Simulation summary

| Formula | System | Method | Remark | Number of contacts from film O to electrode W, normalized by interface area [per nm²] | d_min(O_film–W_electrode) [Å] | Average contact length d_avg from oxygen in the film to tungsten in the electrode [Å] | Number of contacts from film Zr to electrode W, normalized by interface area [per nm²] | d_min(Zr_film–W_electrode) [Å] | Average contact length d_avg from zirconium in the film to tungsten in the electrode [Å] |
|---|---|---|---|---|---|---|---|---|---|
| polar orthorhombic ZrO₂(111) thin film (space group Pca2_1) with tungsten (111) top and bottom electrodes shorted together | 6 cation planes thick, bcc W strained to fit the film, abrupt single-domain model, polarization counted from cubic fluorite, at the interface that the polarization points away from | r2SCAN+rVV10 | not checked against measurements; the electrode is strained by up to 7.2% | 13.1 | 1.95 | 2.18 | 24.1 | 2.87 | 3.47 |
| orthorhombic (Pca2_1) Hf₀.₅Zr₀.₅O₂(001) ferroelectric capacitor with W(110) electrodes at zero bias | 8 cation planes thick, ordered alloy, bcc W strained to fit the film, abrupt single-domain model, polarization counted from cubic fluorite, with 1/2 O removed and 1/2 N added for each outermost cation at its top interface, polarized away from the top interface, at the interface that the polarization points toward | r2SCAN+rVV10 | not checked against measurements | 8.8 | 2.02 | 2.09 | 15.1 | 2.82 | 3.26 |